Computed values

r²SCAN predicts that the interstitial H2 molecule in InGaZnO4 (amorphous, low density, 4.75 g/cm³) (Fermi level at the conduction band minimum, against H2 gas) (remark: a learned potential made the glass; not checked against measurements) has a standard deviation of the formation energy across sites next to voids where H2 remains intact (q = 0) of 0.04 eV.